xenotime-type EuPO4
functional: HSE06 hybrid DFT
Heyd–Scuseria–Ernzerhof (HSE06) energy gap E_g: 3.17 eV

Cr3VCl2F6 (C2/m)
functional: r2SCAN+rVV10
magnetic moment: 0.58 Bohr magnetons per atom

AlRuO4 (P21/c)
functional: r2SCAN meta-GGA
calculated lowest direct bandgap: 0.57 eV

LaFeO2 (R-3m)
functional: r2SCAN+U
calculated lowest direct bandgap: 1.20 eV